Computed values

r2SCAN meta-GGA predicts that Zn₆Mo (No. 225) has a formation energy of -0.04 eV per atom.
r2SCAN meta-GGA gives Mg₂TeSe (No. 160) a volume of 29.9 Å³ per atom.
r2SCAN meta-GGA predicts that ZnCu₂SiSe₃S (No. 1) has a magnetic moment of 0.00 μB per atom.
r2SCAN meta-GGA predicts that AlZrTaO6 (P42nm) has a volume of 11.1 Å³ per atom.